[PW6B95-D3(BJ)//ωB97X-D3(BJ)] post-abstraction complex for CrO2Cl2 + SiCl3 → CrO2Cl + SiCl4 (gas phase), doublet (remark: not checked against measurements): relative enthalpy at 298 K (vs. separated reactants) = -227.1 kJ/mol
[r²SCAN+rVV10//rev-vdW-DF2] Ni(iPr-dad)2 adsorbed on Ni/Si-terminated NiSi(111) precovered with 3.9 I per nm², 1.54 nm² cell, iPr-dad: 1,4-diisopropyl-1,4-diazabutadiene (remark: the same calculation in rev-vdW-DF2 missed its lab check on clean surfaces; it binds differently on the clean surface): ΔΔE_ads vs. clean surface (positive = weaker binding) = 0.79 eV
[PBEsol on HSE06 geometries] Al2O3 on In0.5Ga0.5As(001) with As termination, As dangling bond (backed by one As, one Ga and one In) with S in place of the As (charge -2; 1.0 Å into the In0.5Ga0.5As from the interface; nearest its centre are S at 0.0 Å, Ga at 2.3 Å and In at 2.5 Å) in a stack (remark: atoms' shifts narrowly missed their lab check; one small model of the interface; the alloy is an ordered stand-in; includes a wider rearrangement of the stack): defect-induced initial-state Ga 2p CLS of a single atom at 2.3 Å from the centre of the defect = -0.60 eV, defect-induced initial-state In 3d CLS of a single atom at 2.5 Å from the centre of the defect = -0.42 eV, defect-induced initial-state O 1s CLS of a single atom at 3.3 Å from the centre of the defect = -0.56 eV, defect-induced initial-state Al 2p CLS of a single atom at 3.5 Å from the centre of the defect = -0.36 eV, defect-induced initial-state O 1s CLS of a single atom at 3.7 Å from the centre of the defect = -0.47 eV, defect-induced initial-state As 3d CLS of a single atom at 3.8 Å from the centre of the defect = -0.45 eV
[rev-vdW-DF2] atomic nitrogen adsorbed on the Al–Ni-terminated (110) surface of NiAl, the most weakly bound atom of an adsorbed layer of 5.7 N atoms/nm² (4 per cell), with the others left on the surface, most stable site: N height above the topmost atoms of the clean surface = 0.82 Å, N–Ni nearest-neighbour distance = 1.82 Å, N–Al nearest-neighbour distance = 1.83 Å, shortest distance from this nitrogen atom to another nitrogen atom of the layer = 3.12 Å, partial charge on N from Bader analysis = -1.68 e
[DFT-HSE06] monoclinic zirconia (space group P2_1/c), Ag(Zr), charge 0, spin 1/2, about C1 symmetry, nucleus: O with 2 Zr at 2.08 to 2.12 Å and 1 O at 2.36 Å, with the most spin (remark: a lower, rearranged state exists): Np↑ − Np↓ in the atom's PAW sphere = 0.643 electrons
[rev-vdW-DF2] H–Ge(100)-2×1 (two H per dimer, one on each Ge), ordered monolayer of the alkene C14H25F3 (Ge-H* + R-CH=CH2 → Ge-CH2CH2R*, R = 12,12,12-trifluorododecyl), 3.13 molecules per nm², 2 per cell (remark: this kind of calculation missed its lab check; such changes were mostly too negative): surface-dipole contribution to the work function change on coating (vacuum-level step, no band bending) = 0.37 eV
[r²SCAN on HSE06 geometries] tetragonal hafnium silicate (HfSiO4) (space group I4_1/amd), Si(Hf)-Va(O) complex, charge +1, spin 1/2, about Cs symmetry, nucleus: Si with 3 O at 1.62 to 1.63 Å, with the most spin (remark: this charge is never the stable one): integrated spin magnetization in the atom's Voronoi volume = 0.586 electrons
[r²SCAN+rVV10] polar orthorhombic (Pca21) HfO2 with La on 6.25% of the cation sites and compensating vacancies on 1.56% of the O sites, (111) film at 0% biaxial strain, one quasi-random Hf30La2O63 cell, uniform polarization reversal through the tetragonal structure (remark: the tetragonal structure is distorted): cell volume per cation at the saddle point = 33.93 Å³, calculated band gap (at the transition state) = 4.69 eV